According to evGW0@r2SCAN, In6GaAs7 in R3 has a computed energy band gap of 0.4 eV.
At the HISS level, C4H5N3O5 in P-1, triclinic (at 1 GPa) shows a computed energy band gap of 3.9 eV.
At the HSE06 level, Co2Pt2Ni3Al7 in P4/mmm, tetragonal (-2% biaxial strain in the (001) plane) shows a computed energy band gap of 0.0 eV.
At the r2SCAN level, Ta5Nb4 in I4/mmm, tetragonal (+3% uniaxial strain along [001], other dimensions held) shows a computed energy band gap of 0.0 eV.
According to HSE06, Sr2AuGa in R3m, rhombohedral has a computed energy band gap of 0.0 eV.
According to PBEsol, SnSb3 in R-3m, rhombohedral (+1% uniaxial strain along [11-20]) has a computed energy band gap of 0.0 eV.
According to HSE06+D3, Hf3PtSe8 in P1 has a computed energy band gap of 1.1 eV.
At the LDA level, CoNi7 in P-6m2, hexagonal shows a computed energy band gap of 0.0 eV.